formula & symmetry & system & functional & remark & formation enthalpy [eV] \\
\hline
SrAlSi$_2$ & P$\bar{3}$m1, No. 164 & neutral H at an interstitial site, 32-atom cell, from the pure elements & DFT (r2SCAN) & - & 0.1 \\
Au$_5$Ag$_2$Cu & C2/m, No. 12 & neutral vacancy on the Au sublattice (next to 8 Au and 4 Cu), 32-atom cell, from the pure elements & BEEF-vdW & doubtful: it includes the strain energy of another functional's geometry & 0.2 \\
SnGe$_{15}$ & Cm, No. 8 & neutral Li at an interstitial site, 48-atom cell, Sn-rich & mBEEF & doubtful: it includes the strain energy of another functional's geometry & 0.2 \\
RuRh2Al3 & P4/mmm & neutral Al vacancy (14-fold site), 24-atom cell, from the pure elements & DFT (r2SCAN) & doubtful & 4.3 \\
La$_2$Ir$_3$CuP$_4$ & P$\bar{4}$m2, No. 115 & neutral B at an interstitial site, 30-atom cell, from the pure elements & rev-vdW-DF2 & doubtful: it includes the strain energy of another functional's geometry & 1.9 \\
Ba2Au3Sn4As & P-4m2 & neutral Sn vacancy (site 2 of 3), 30-atom cell, from the pure elements & hybrid DFT (HSE06) & doubtful: it includes the strain energy of another functional's geometry & 1.0 \\
Cd$_3$Hg$_3$S$_5$Se & P1, No. 1 & neutral vacancy on the Cd sublattice (site 2 of 3), 36-atom cell, from the pure elements & DFT-PBEsol & - & 3.2 \\
ZrPdSi & Pnma & neutral Pd-on-Zr antisite, 24-atom cell, from the pure elements & SevenNet-0 (machine-learned potential) & - & 1.2 \\
Sn$_2$Si$_5$C & Pm, No. 6 & neutral Sn-on-Si antisite defect (site 4 of 5), 32-atom cell, from the pure elements & r2SCAN+SOC & - & -0.7 \\
Ti$_2$ZrMoSe$_8$ & - & neutral vacancy on the Ti sublattice in a sheet, 24-atom cell, from the pure elements & PET-OMat-S (machine-learned potential) & - & 4.5 \\
Sc2GeTe & R-3m & neutral Sc vacancy, 28-atom cell, from the pure elements & r2SCAN+rVV10 & - & 4.5 \\
K$_2$CrOF$_5$ & C2/c, No. 15 & neutral He at an interstitial site, 36-atom cell, from the pure elements & DFT (r2SCAN) & - & 0.3 \\
Ga$_8$TeSe$_5$S$_2$ & P1, No. 1 & neutral vacancy on the Ga sublattice (site 3 of 8), 32-atom cell, from the pure elements & HSE06+D3(BJ) & doubtful: it includes the strain energy of another functional's geometry & 2.9 \\
Au$_7$Ag$_3$ & P$\bar{1}$, No. 2 & neutral Ag-on-Au antisite defect (site 1 of 4), 30-atom cell, Ag-rich & PET-OMat-S (machine-learned potential) & - & -0.2 \\
HfZrO$_2$Se$_2$ & Pmm2, No. 25 & neutral Zr-on-Hf antisite defect, 24-atom cell, from the pure elements & DFT-PBEsol & doubtful & 0.1 \\
Sc$_2$Pt$_4$AlSi$_3$ & P$\bar{4}$m2, No. 115 & neutral Si-on-Sc antisite defect, 40-atom cell, from the pure elements & DFT-PBEsol & - & 3.7 \\
Ca$_2$SnBi$_4$ & I4/mmm, No. 139 & neutral vacancy on the Bi sublattice, 28-atom cell, from the pure elements & DFT (r2SCAN) & doubtful & 0.7 \\
LaNiGe & P6$_3$/mmc, No. 194 & neutral vacancy on the La sublattice, 24-atom cell, from the pure elements & DFT-PBEsol & - & 4.5 \\
Pd2AuZn & P4/mmm & neutral Au-on-Zn antisite, 32-atom cell, from the pure elements & BLYP & doubtful: it includes the strain energy of another functional's geometry & 1.6 \\
Zr2NiS4 & Cm & neutral Zr-on-Ni antisite, 35-atom cell, from the pure elements & hybrid DFT (HSE06) & - & 0.3 \\
GaAl4P4As & Cm & neutral P vacancy (site 1 of 4), 30-atom cell, from the pure elements & SevenNet-0 (machine-learned potential) & - & 3.7 \\
AgCuBiO$_4$ & Imma, No. 74 & neutral Bi-on-Cu antisite defect, 28-atom cell, from the pure elements & DFT (r2SCAN) & - & -0.2 \\
TiIrCoAl & P4mm, No. 99 & neutral vacancy on the Co sublattice, 32-atom cell, from the pure elements & hybrid DFT (HSE06) & doubtful: it includes the strain energy of another functional's geometry & -3.9 \\
Cs2BeO2 & C2/m & neutral O vacancy (next to 2 Be), 30-atom cell, from the pure elements & DFT (r2SCAN) & - & 6.1 \\